Computed values

Task: estimate the r2SCAN+U result for lithium manganese iron oxide (Li<sub>4</sub>MnFe<sub>3</sub>O<sub>8</sub>) in C2/m, monoclinic.
Answer: average volume per atom 9.1 Å^3/atom